Calculated properties

| Formula | Space group | System | Theory | Remark | Formation energy [eV per atom] | observed |
|---|---|---|---|---|---|---|
| MgHg2ZnSe4 | Aem2 | - | MACE-MPA-0 (machine-learned potential) | - | -0.58 | - |
| monoclinic NbPt2SSe4Te | Cm | - | BLYP | doubtful: it includes the strain energy of another functional's geometry | -0.38 | - |
| Li2YSbS4 | I-4m2 | - | PBEsol | - | -1.32 | - |
| rhombohedral Al4CuGe2La | R-3m | - | AM05 | doubtful: it includes the strain energy of another functional's geometry | -0.35 | - |
| rhombohedral ordered GeS0.5Se0.25Te0.25 | R3m | R3m site ordering, fraction of unlike pairs = 30% | r2SCAN | - | -0.12 | - |
| orthorhombic Cl4InNa2Tl | Imma | - | HSE06 | - | -1.40 | - |
| cubic Au3PS4 | P-43m | - | PBEsol | - | 0.06 | - |
| cubic Ga6In2N | Fm-3m | - | HSE06 | doubtful: it includes the strain energy of another functional's geometry | 0.24 | - |
| trigonal O6SeSrZr | P312 | - | LDA | doubtful: it includes the strain energy of another functional's geometry | -2.47 | - |
| tetragonal PbTe2Zn | I-42d | - | PBEsol | - | -0.21 | - |
| ZrTa3Pt2Ge4 | P1 | P1 order with 50% unlike pairs | r2SCAN+D3(BJ)-ATM | doubtful: it includes the strain energy of another functional's geometry | -0.45 | - |
| rhombohedral Ir3Te4 | R-3m | - | r2SCAN+rVV10 | - | -0.09 | - |
| orthorhombic BiF6NSe2 | Cmmm | - | r2SCAN+D3(BJ) | - | -1.24 | - |
| BaMgCu5P2 | P4/mmm | - | optPBE-vdW | doubtful: it includes the strain energy of another functional's geometry | -0.37 | - |
| tetragonal AgBr2ClCs | I4/mmm | - | r2SCAN | - | -1.25 | - |
| monoclinic GeHfSiW | P21/m | - | PET-OMat-S (machine-learned potential) | doubtful: it relaxed to a cell whose proportions differ from the given one's by over 8% | -0.22 | - |
| monoclinic HfO4Pt | C2/m | - | rev-vdW-DF2 | - | -1.98 | - |
| Zr2HgAl | P4/mmm | - | PBEsol | - | -0.41 | - |
| V2NbB4 | Immm | - | PBEsol | - | -0.86 | - |
| orthorhombic F2OTh | Pmmn | - | PBEsol | - | -3.97 | F2OTh (phase not stated): formation enthalpy = -398.8 kcal/mol |
| trigonal CuNi2Ru3 | P3m1 | - | PBEsol | - | 0.14 | - |
| rhombohedral CuNi5Sb2 | R3m | R3m site ordering, fraction of unlike pairs = 25% | optPBE-vdW | doubtful: it includes the strain energy of another functional's geometry | 0.02 | - |
| Cd4SSeTe2 | C2/m | - | PET-OMat-S (machine-learned potential) | - | -0.36 | - |
| cubic AgAl2Co | Fm-3m | - | SCAN | doubtful: it includes the strain energy of another functional's geometry | -0.23 | - |